- wurtzite AlN (P63mc), Pt on Al's site, neutral, 3 unpaired electrons: PBEsol Pt–N interatomic distance (4 closest N neighbours) 2.09 Å, harmonic platinum–nitrogen stretch constant for the 4 closest nitrogen atoms 6.9 eV/Å²
- wurtzite GaN (P6_3mc), Pt_Ga, neutral charge state, spin magnetic moment 3 μB: HSE06 Pt–N interatomic distance (4 closest N neighbours) 2.09 Å, harmonic platinum–nitrogen stretch constant for the 4 closest nitrogen atoms 6.9 eV/Å²